a learned potential run on amorphous Mg0.5Si0.5O1.369N0.087 finished: density = 2.656 g/cm³, number density = 79.65 atoms/nm³, mean coordination of the cations = 4.373
r2SCAN+rVV10 run on amorphous Si0.85Al0.15O0.77N0.77 (remark: a learned potential made the glass) finished: density = 2.811 g/cm³, Young's modulus = 166 GPa, mean coordination of the cations = 4.03, mean bond length = 1.717 Å, formation energy = -1.95 eV/atom
r2SCAN+rVV10 run on amorphous 50ZnO·30SiO2·20WO3 (remark: a learned potential made the glass) finished: density = 4.726 g/cm³, Young's modulus = 59.1 GPa, mean coordination of the cations = 4.32, mean bond length = 1.846 Å, formation energy = -2.23 eV/atom
r2SCAN+rVV10 run on amorphous 45.9SiO2·36.5TiO2·17.6Nb2O5 (remark: a learned potential made the glass) finished: density = 3.268 g/cm³, Young's modulus = 68.1 GPa, mean coordination of the cations = 4.74, mean bond length = 1.815 Å, formation energy = -3.00 eV/atom
DFT (r2SCAN) run on amorphous Fe66Hf16B18 (remark: a learned potential made the glass) finished: density = 9.209 g/cm³, mean coordination = 12.0, mean bond length = 2.580 Å, formation energy = -0.0266 eV/atom
r2SCAN+rVV10 run on amorphous 30.2Al2O3·36SiO2·13.7B2O3·20.1CaO (remark: a learned potential made the glass) finished: density = 2.629 g/cm³, Young's modulus = 82.3 GPa, mean coordination of the cations = 4.29, mean bond length = 1.828 Å, formation energy = -3.05 eV/atom
a learned potential run on amorphous Si9As31Sb17Te43 finished: density = 5.267 g/cm³, number density = 31.31 atoms/nm³, mean coordination = 2.863
r2SCAN+rVV10 run on amorphous 72.6SiO2·19.1Y2O3·8.3B2O3 (remark: a learned potential made the glass) finished: density = 3.234 g/cm³, Young's modulus = 72.4 GPa, mean coordination of the cations = 4.67, mean bond length = 1.909 Å, formation energy = -3.18 eV/atom
r2SCAN+rVV10 run on amorphous In70Zn20Sn10 oxide (remark: a learned potential made the glass) finished: density = 6.629 g/cm³, Young's modulus = 109 GPa, mean coordination of the cations = 5.36, mean bond length = 2.123 Å, formation energy = -1.73 eV/atom
r2SCAN+rVV10 run on amorphous SiO0.211N1.193 (remark: a learned potential made the glass) finished: density = 2.996 g/cm³, Young's modulus = 234 GPa, mean coordination of the cations = 4.03, mean bond length = 1.730 Å, formation energy = -1.29 eV/atom
a learned potential run on amorphous Ge18As27Te28.6Se26.4 finished: density = 4.720 g/cm³, number density = 31.36 atoms/nm³, mean coordination = 2.67
DFT (r2SCAN) run on amorphous Co79Zr11Y10 (remark: a learned potential made the glass) finished: density = 7.811 g/cm³, mean bond length = 2.682 Å, formation energy = -0.00448 eV/atom